DFT results

When Sc5HfN5 (C2/m) (element: N) is calculated with r2SCAN, harmonic, the RMS displacement of N along one axis at 298 K (r2SCAN) is 0.062 angstrom.
We ran r2SCAN, harmonic on MgTi<sub>4</sub>N<sub>5</sub> (Immm) (element: N) and found that its RMS displacement of N along one axis at 298 K (r2SCAN) is 0.057 angstrom.